CoCuAl5 (space group R3m), (11-20) surface, 4.2 Å film by optPBE-vdW (remark: doubtful: it includes the strain energy of another functional's geometry) → E$_{surf}$ 1.23 J/m2
gamma-lithium iron dioxide, (001)-oriented surface, 8.1 Å thick layer by PBEsol (remark: doubtful) → E$_{surf}$ 0.71 J/m2
RbICl (space group P-1), (100) surface, 13.7 Å film by LDA (remark: doubtful: it includes the strain energy of another functional's geometry) → E$_{surf}$ 0.20 J/m2
monoclinic Mn$_{2}$Pd$_{6}$Ag (space group C2/m), (100)-oriented surface, 12.3 Å thick layer by r2SCAN (remark: not the ground state) → E$_{surf}$ 1.71 J/m2